Crystal; Space group; Functional; Result
Cr3KO8; No. 164; r²SCAN+U; magnetic moment per atom 0.00 μ_B/atom
AlLa2Ge2; No. 63; r2SCAN; "mass per unit volume 5.91 g/cc; decomposition energy (negative if stable) 24 meV per atom; cohesion energy 4.68 eV per atom; electronic density of states at the Fermi level N(E_F) 0.35 per eV per atom"
BiTl2NaF6; No. 225; r2SCAN; magnetic moment per atom 0.00 μ_B/atom
CoBaO2; No. 152; r²SCAN+U; ΔE_f -2.09 eV per atom